Simulation summary

| formula | symmetry | case | theory | remark | γ_surf [J m-2] | expt. |
|---|---|---|---|---|---|---|
| Nb6Tc7Al | R-3, No. 148 | (01-12) slab | DFT (r2SCAN) | - | 3.1 | - |
| Hf2BN | P6_3/mmc, No. 194 | (0001) slab | DFT (r2SCAN) | - | 2.6 | - |
| SrGe2B2O8 | Pnma, No. 62 | (100) slab | DFT (r2SCAN) | - | 0.6 | - |
| Mn2Sb2O7 | Fd-3m | (100) surface | r2SCAN+U | perhaps lowered by a distortion | 1.6 | - |
| CrB-type NiB | - | (010) slab, ISPIN = 1 | DFT (r2SCAN) | - | 2.0 | - |
| Li18BeZn5P3 | P31m | (2-1-11) surface | DFT-PBEsol | - | 0.7 | - |
| CoNi2Si3 | Cmmm | (201) surface | DFT (r2SCAN) | - | 1.8 | - |
| Zn | Fm-3m | (100) surface | DFT (r2SCAN) | - | 0.8 | Zn (phase not stated): mean surface energy 0.868 J/m² (at melting point, in argon, zero creep) |